First-principles data

With r2SCAN, we obtain for CuInSTe (R3m) a lattice constant a of 4.207 Å and a unit-cell parameter c of 20.28 Å. Calculations on N substituting for O (site 2 of 5) in B-type Sc2O3 (C2/m) (1 in 18) with PBE yield a lattice constant a of 13.44 Å, a b of 3.208 Å, a unit-cell parameter c of 8.049 Å, an average distance from the impurity site to the 4 nearest atoms of 2.254 Å and a volumetric strain based on volume per atom of 0.702 %. Calculations on Ag8Br2SI5 (P3m1) (far pair) with PBEsol yield a lattice constant a of 8.799 Å, a unit-cell parameter c of 14.57 Å and a shortest S–S distance of 6.227 Å. Calculations on Mg4ZnO5 (Immm) with LDA yield a lattice constant a of 2.955 Å, a b of 4.173 Å, a unit-cell parameter c of 14.75 Å, a density of 4.428 g/cm3, a mean nearest-neighbour distance of 2.079 Å and a separation of the closest pair of atoms of 2.069 Å. With PBE, we obtain for zinc incorporated on the indium sublattice (next to 3 As and 1 Sb) in In2Ga2As3Sb (Pm) (1 in 8) a lattice constant a of 7.033 Å, a b of 4.195 Å, a unit-cell parameter c of 7.495 Å, an average distance from the impurity site to the 4 nearest atoms of 2.546 Å and a volumetric strain based on volume per atom of -1.847 %. With PBEsol, we obtain for InAl2P2As (P3m1) a lattice constant a of 4.013 Å and a unit-cell parameter c of 9.816 Å. With PBE, we obtain for SnSiC2 (I-42d) a lattice constant a of 4.745 Å and a unit-cell parameter c of 9.316 Å. Calculations on galena (PbS) (Fm-3m) with PBE yield a lattice constant a of 6.012 Å, a density of 7.312 g/cm3, a mean nearest-neighbour distance of 3.006 Å and an average nearest-neighbor distance around Pb (CN = 6) of 3.006 Å. In experiments on it, a = 5.929 Å (cubic) and the density is 7.58 g/cm³ (galena, 298 K, approximate). Calculations on Ga substituting for Ge in WGeSi (I4mm) (1 in 9) with PBEsol yield a lattice constant a of 3.250 Å, a unit-cell parameter c of 8.023 Å, an average distance from the impurity site to the 10 nearest atoms of 2.669 Å and a volumetric strain based on volume per atom of 0.001 %. With PBE, we obtain for AlNbO4 (Cmmm) (under +2% of biaxial strain in the (001) plane ({001} on the underlying tetragonal axes)) a lattice constant a of 6.561 Å, a b of 6.717 Å and a unit-cell parameter c of 2.967 Å. Calculations on cubic ZnTe with PBE yield a lattice constant a of 6.181 Å, a density of 5.428 g/cm3, a mean nearest-neighbour distance of 2.676 Å and an average nearest-neighbor distance around Te (CN = 4) of 2.676 Å. In the lab, ZnTe (F-43m) shows a = 6.104 Å (300 K) and a density of 5.636 g/cm³ (cubic, single crystal, 298 K). Calculations on Y2ScAlN4 (R3m) with PBEsol yield a lattice constant a of 3.249 Å and a unit-cell parameter c of 31.51 Å.